First-principles data

Pt2GaSn2 in P63/mmc, (0001) surface by RPBE -> DFT-RPBE adsorption energy E<sub>ads</sub> of C 4.48 eV, CH<sub>3</sub> adsorption energy (RPBE) 0.77 eV, difference in adsorption energy (C minus CH<sub>3</sub>) calculated with the RPBE functional 3.70 eV
(103)-oriented HoNi2Si2 surface in I4/mmm, tetragonal by RPBE -> DFT-RPBE adsorption energy E<sub>ads</sub> of C 3.11 eV, DFT-RPBE adsorption energy E<sub>ads</sub> of O -1.75 eV, RPBE adsorption energy difference E<sub>ads</sub>(C) − E<sub>ads</sub>(O) 4.86 eV